First-principles data

PBEsol on HSE06 bands + SOC predicts that Mg3ZnO4 (P4/mmm) (-2.4% biaxial strain in the (001) plane) has an electron mobility at 300 K (mean over directions) of 217.3 cm²/(V s), an electron mobility at 300 K (in the strained plane, on average) of 233.4 cm²/(V s) and an electron mobility at 300 K (normal to the strained plane) of 185.0 cm²/(V s).
DFT-PBEsol predicts that cubic SrF2 (Fm-3m) (at 20 GPa) (remark: doubtful) has a hole mass (harmonic mean over directions) of 2.805 m_e.
DFT (r2SCAN) predicts that Ta3NbC4 (I4/mmm) has an elastic constant C33 of 739.6 GPa, an elastic constant C44 of 190.8 GPa, a Poisson's ratio (Hill average) of 0.218, a longitudinal speed of sound in a polycrystal of 7.100 km/s, a transverse speed of sound in a polycrystal of 4.265 km/s and an elastic Debye temperature of 628.8 K.
DFT (LDA) predicts that TiSiSe (P4/nmm) has a volume of 15.4 Å³ per atom.
DFT-PBE predicts that ordered K<sub>0.25</sub>Na<sub>0.75</sub>I (Pm-3m) has a longitudinal speed of sound in a polycrystal of 2.645 km/s, a transverse speed of sound in a polycrystal of 1.481 km/s and an elastic Debye temperature of 146.0 K.
DFT (LDA) predicts that YTlS<sub>2</sub> (R-3m) has a volume of 24.2 Å³ per atom.
AM05 gives LaLi<sub>3</sub> (Pm-3m) a volume of 26.7 Å³ per atom.
HSE06@PBE predicts that BAlN<sub>2</sub> (Pmc2<sub>1</sub>) has a computed band gap of 5.47 eV.